DFT results

| compound | space group | case | theory | remark | result |
|---|---|---|---|---|---|
| ordered Sc₀.₅In₀.₅N | P4̄m2 | - | revPBE | - | lowest optical-branch frequency at the BZ center (negative for an imaginary mode) 158.2 cm-1 |
| YHF | F4̄3m | at 8 GPa | MACE-MPA-0 (machine-learned potential) | - | lowest optical-branch frequency at the BZ center (negative for an imaginary mode) 222.0 cm-1 |
| NiCoB2 | P21/m | - | MACE-MPA-0 (machine-learned potential) | - | lowest optical-branch frequency at the BZ center (negative for an imaginary mode) 156.3 cm-1 |
| Sn₃PbO₈ | Cmmm | - | MACE-MPA-0 (machine-learned potential) | - | lowest optical-branch frequency at the BZ center (negative for an imaginary mode) 84.77 cm-1 |
| PtSeTe | P3m1 | at 0.5 GPa | r2SCAN+rVV10 | - | lowest optical-branch frequency at the BZ center (negative for an imaginary mode) 131.3 cm-1 |
| RbBrF₆ | R3̄ | on the lattice of CsBrF6 | vdW-DF-C09 | - | lowest optical-branch frequency at the BZ center (negative for an imaginary mode) 53.73 cm-1 |
| BaInH₃ | Pm3̄m | on the lattice of LiBaH3 | DFT (PBEsol) | - | lowest optical-branch frequency at the BZ center (negative for an imaginary mode) 91.38 cm-1 |
| Ni₅PdFeMn | Immm | - | MACE-MPA-0 (machine-learned potential) | - | lowest optical-branch frequency at the BZ center (negative for an imaginary mode) 111.2 cm-1 |
| In3Sn | I4/mmm | - | DFT (r2SCAN) | - | lowest optical-branch frequency at the BZ center (negative for an imaginary mode) 34.54 cm-1 |
| GaTlSTe | Pm | - | PET-OMat-S (machine-learned potential) | doubtful: it relaxed to a cell whose proportions differ from the given one's by over 8% | lowest optical-branch frequency at the BZ center (negative for an imaginary mode) 20.23 cm-1 |
| Mo₂ReNbSe₈ | Imm2 | - | GFN1-xTB (tight binding) | doubtful: it relaxed to a cell whose proportions differ from the given one's by over 8% | lowest optical-branch frequency at the BZ center (negative for an imaginary mode) 17.86 cm-1 |
| GaNb2AsS4 | P-3m1 | - | PET-OMat-S (machine-learned potential) | - | lowest optical-branch frequency at the BZ center (negative for an imaginary mode) -37.89 cm-1 |
| Ca₆PAsCl₆ | P4/mmm | - | DFT (PBE) | - | lowest optical-branch frequency at the BZ center (negative for an imaginary mode) 60.48 cm-1; average high-frequency dielectric constant 4.425; isotropically averaged refractive index n(λ → ∞) 2.103 |
| Ga₂In₂SbAs₂P | Pmm2 | - | PET-OMat-S (machine-learned potential) | - | lowest optical-branch frequency at the BZ center (negative for an imaginary mode) 49.85 cm-1 |
| WTaS₄ | - | 2D slab, -1.5% uniaxial strain in its plane, at right angles to a shortest lattice vector | MACE-MPA-0 (machine-learned potential) | - | lowest optical-branch frequency at the BZ center (negative for an imaginary mode) 74.82 cm-1 |
| MgO | P4₂/mnm | - | BLYP | - | lowest optical-branch frequency at the BZ center (negative for an imaginary mode) 112.7 cm-1 |
| ordered In₀.₂₅Ga₀.₇₅Se | P3m1 | on the lattice of InGa3S4 | PBE+D3(BJ) | - | lowest optical-branch frequency at the BZ center (negative for an imaginary mode) 28.64 cm-1 |
| rock-salt VC | Fm3̄m | -1% biaxial strain in the (001) plane | PET-OMat-S (machine-learned potential) | - | lowest optical-branch frequency at the BZ center (negative for an imaginary mode) 559.8 cm-1 |
| Ru₂W | P3̄m1 | - | DFT (r2SCAN) | - | lowest optical-branch frequency at the BZ center (negative for an imaginary mode) -86.74 cm-1 |
| PbBeSTe | R3m | - | PET-OMAD-S (machine-learned potential) | - | lowest optical-branch frequency at the BZ center (negative for an imaginary mode) 18.34 cm-1 |
| cubic Laves phase TaBe₂ | - | - | DFT (r2SCAN) | - | lowest optical-branch frequency at the BZ center (negative for an imaginary mode) 178.4 cm-1 |
| BiSbSTe2 | R3m | - | MACE-MPA-0+D3(BJ) (machine-learned potential) | - | lowest optical-branch frequency at the BZ center (negative for an imaginary mode) 44.07 cm-1 |
| HfZrO4 | P-4m2 | +3% biaxial strain in the (001) plane, other dimensions held | DFT (PBE) | - | lowest optical-branch frequency at the BZ center (negative for an imaginary mode) -75.03 cm-1; average high-frequency dielectric constant 5.299 |
| PtRb₂C₂ | P3̄m1 | on the lattice of Cs2PtC2 | DFT (r2SCAN) | - | lowest optical-branch frequency at the BZ center (negative for an imaginary mode) 30.64 cm-1 |
| TiSi₃O₈ | C2/m | on the lattice of TiGe3O8 | DFT (PBE) | - | lowest optical-branch frequency at the BZ center (negative for an imaginary mode) -204.0 cm-1; average high-frequency dielectric constant 4.987 |
| AgCuAl2 | R3m | - | EAM (force field) | doubtful: it relaxed to a cell whose proportions differ from the given one's by over 8% | lowest optical-branch frequency at the BZ center (negative for an imaginary mode) 71.39 cm-1 |
| Zn₃HgS₂Se₂ | P3m1 | - | DFT (PBEsol) | - | lowest optical-branch frequency at the BZ center (negative for an imaginary mode) 29.04 cm-1 |
| SnZrTe₄ | P3̄m1 | - | r2SCAN+D3(BJ) | - | lowest optical-branch frequency at the BZ center (negative for an imaginary mode) 19.61 cm-1 |
| marcasite-type RuAs₂ | Pnnm | - | DFT (r2SCAN) | - | lowest optical-branch frequency at the BZ center (negative for an imaginary mode) 134.0 cm-1 |
| HgPbS₂ | R3̄m | at 4 GPa | DFT (LDA) | - | lowest optical-branch frequency at the BZ center (negative for an imaginary mode) 68.01 cm-1 |
| ordered Sc₀.₆In₀.₄N | I4/mmm | -3% biaxial strain in the (001) plane | PET-OMat-S (machine-learned potential) | - | lowest optical-branch frequency at the BZ center (negative for an imaginary mode) 84.93 cm-1 |
| ordered W₀.₂₅Mo₀.₇₅S₂ | Pmm2 | - | GFN1-xTB (tight binding) | doubtful: it relaxed to a cell whose proportions differ from the given one's by over 8% | lowest optical-branch frequency at the BZ center (negative for an imaginary mode) 21.82 cm-1 |